{"formula": "Ga5PAs2Sb2", "sg": "R3m", "xc": "PBEsol", "average volume per atom [A^3/atom]": 24.5}
{"formula": "VFe2Al", "sg": "Fm-3m, No. 225", "case": "-4.5% [001] uniaxial strain", "xc": "PBEsol", "average volume per atom [A^3/atom]": 10.9}